DFT results

## gas-phase reaction AsH2(CF3) → AsH2 + CF3
r2SCAN-D4//PBE0-D3(BJ) results
bond dissociation enthalpy at 298 K: 246.8 kJ/mol

## step in which adsorbed CHCHCO and adsorbed O react to give adsorbed CCHCO and adsorbed OH on Ru(0001)
rev-vdW-DF2 results
remark: this method missed its lab check
activation barrier from the separately adsorbed reactants: 1.54 eV

## non-crystalline Ta₂O₅ with 4.7 surface OH groups per square nanometer, reaction Hf(NMe2)4 → Hf(NMe2)3* + NMe2* (Hf(NMe2)4 = tetrakis(dimethylamido)hafnium), 1.27 nm² cell
ωB97M-V//r2SCAN+rVV10 results
remark: r2SCAN+rVV10 missed its lab check on barriers; crowded by its periodic images; one patch of a glass that a learned potential made; the slab has a lower form
activation barrier (from the adsorbed state): 0.30 eV
transition-state energy (relative to the separated reactants): -2.00 eV

## bare Rh(111), C atom (in C8H10O2Ru; bonded to 2 H, C and Ru; one of 2 alike) of the adsorbed product of the step Ru(dmbd)(CO)3 → Ru(dmbd)(CO)2* + CO* (dmbd = 2,3-dimethylbutadiene), coverage 1.01 per nm²
r2SCAN ΔSCF on r2SCAN+rVV10 geometries results
remark: not checked against measurements; the product may have lower forms; a charge-transfer final state, so the main line may lie higher
core-level C 1s binding-energy shift (relative to C bonded to 2 H, C and Ru in gaseous Ru(dmbd)(CO)3, after adding the adsorbate-free surface's work function): -1.39 eV
final-state (screening) part of the C 1s shift (relative to C bonded to 2 H, C and Ru in gaseous Ru(dmbd)(CO)3, after adding the adsorbate-free surface's work function): -2.08 eV

## bare Si0.5Ge0.5(100), with buckled dimers (p(2×2)), surface Si atom (bonded to 3 Ge, and to N of the adsorbate; 0.4 Å below the adsorbate-free surface's top heavy atom) beside reacted SiMe2(NMe2)2 (split into C4H12NSi (on Ge and Si) and C2H6N (on Si)), coverage 0.82 per nm²
r2SCAN ΔSCF on r2SCAN+rVV10 geometries results
remark: its lab check passed, but had no case like this; one random arrangement of the alloy; other products may be lower
core-level Si 2p3/2 binding energy (from the vacuum level of the adsorbate-free surface, calibrated to one measured line): 104.67 eV
core-level Si 2p3/2 binding-energy shift (relative to the substrate's own line): 0.46 eV
initial-state part of the Si 2p3/2 shift (relative to the substrate's own line): 0.23 eV
final-state (screening) part of the Si 2p3/2 shift (relative to the substrate's own line): 0.23 eV

## tetragonal P42/nmc HfO₂ with Mg substituting 6.25% of the cation sites and charge-compensating vacancies on 3.12% of the O sites, clamped to the polar phase's (001) plane at 0% biaxial strain, in its own lowest orientation, one quasi-random Hf30Mg2O62 cell
r2SCAN+rVV10 results
remark: the tetragonal cell is distorted, and is tetragonal only on average
mean Born effective charge of Mg: 2.24 e
mean Born effective charge of Hf: 5.15 e
mean Born effective charge of O: -2.56 e

## O vacancy with added NH near the interface of amorphous Al₂O₃ on amorphous InGaZnO₄, 0.4 Å into the amorphous Al2O3 from interface 2
r2SCAN results
remark: one site in one model; includes a wider rearrangement of the stack; an unsure charge correction; a lower structure may be missing; not checked against measurements
passivation reaction energy (negative if exothermic) exchanging atoms with N2 molecules and H2 molecules (Fermi level at mid-gap of amorphous InGaZnO4): 1.21 eV
passivation reaction energy (negative if exothermic) from NH3, releasing H2 (Fermi level at mid-gap of amorphous InGaZnO4): 2.20 eV

## Te1 Zn1 [F4̄3m, no. 216], substitutional Fe solute on the Zn site at a coherent (111) twin boundary, a rotation twin, charge +1
r2SCAN results
Bader charge of Fe (on the site nearest the fault plane): 0.84 e
distance from Fe to its nearest atom (on the site nearest the fault plane): 2.62 Å
Bader charge of Fe (far from the fault): 0.84 e
distance from Fe to its nearest atom (far from the fault): 2.618 Å

## the gas-phase reaction [Sr(OtBu)2]2 → 2 Sr(OtBu)2
r2SCAN-D4//PBE0-D3(BJ) results
remark: not checked against measurements
dissociation enthalpy at 298 K: 258.3 kJ/mol

## gas-phase ion-pair dissociation e⁻ + IrO₄ → IrO₃⁺ + O⁻ + e⁻
r2SCAN-D4//ωB97X-D3(BJ) results
remark: not checked against measurements
thermochemical threshold energy at 0 K: 12.03 eV

## 4H-SiC [P6₃mc, no. 186], V(Si)–Hᵢ complex, 4H polytype, charge 0, spin 3/2, on the hexagonal site of Si, about C3v symmetry, nucleus: C with 4 Si at 1.88 to 1.89 Å, 2.91 Å from the atom with the most spin, mean of 6 alike
PBEsol on HSE06 geometries results
remark: a state with opposed spins is lower; not HSE06's ground state
isotropic ¹³C hyperfine coupling a: 5.20 MHz
axial ¹³C hyperfine coupling b (A∥ = a + 2b): 1.84 MHz
net spin on the atom (in its Voronoi cell): 0.052 electrons

## gas-phase ion-pair formation e⁻ + Bi(OMe)2 → Bi(OMe)⁻ + OCH3⁺ (rearranged) + e⁻
r2SCAN-D4//ωB97X-D3(BJ) results
remark: not checked against measurements
thermochemical threshold energy at 0 K: 8.28 eV

## amorphous In-Ga-Zn oxide (In:Ga:Zn = 1:3:2), In atom (bonded to 5 O; 3.80 Å from the defect) at an O vacancy holding one H (charge +1; as H on metal; the missing O was bonded to 2 In, 1 Ga and 1 Zn; nearest metals Ga at 1.7 Å, In at 2.1 Å, In at 2.6 Å, Zn at 2.6 Å and Ga at 3.7 Å)
r2SCAN results
remark: such values missed their lab check, which had only other elements; a learned potential made the glass; the sign means little, as η is near 1
quadrupole coupling C_Q of ¹¹⁵In: -258 MHz
field-gradient asymmetry η: 0.97

## Pd [Fm3̄m, no. 225], three-layer (111) twin lamella, both faces together
PBEsol on r2SCAN geometries results
remark: not checked against measurements
fault energy: 160 mJ/m²

## product complex of the gas-phase silylation Ir(EtCp)(cod) + SiH4 → Ir(SiH3)(cod) + EtCpH, singlet; EtCpH: 1-ethylcyclopentadiene, cod: 1,5-cyclooctadiene
r2SCAN-D4//ωB97X-D3(BJ) results
remark: not checked against measurements
enthalpy at 298 K relative to the separated reactants: -9.3 kJ/mol

## gaseous B2Br4, name: diboron tetrabromide
B2GP-PLYP-D3(BJ)//ωB97X-D3(BJ) results
remark: not checked against measurements
vertical electron affinity: 0.62 eV
adiabatic electron affinity: 2.03 eV
anion vertical detachment energy: 2.45 eV